Computed values

The reaction Mg-O + HF → Mg-F + H-O of one molecule with one Mg-O bond in amorphous MgAl2O4 (at one 2.01 Å bond picked for a low transition state, with the attacked Mg bonded to 5 O, and the leaving O to 2 Al and 1 Mg at angles of 98° and 151° to the bond, before the molecule comes) was studied in r2SCAN+rVV10 (remark: a learned potential made the glass), where its net atomic charge on the attacked Mg (Bader) equals 1.69 e and its Bader charge of the leaving oxygen equals -1.66 e.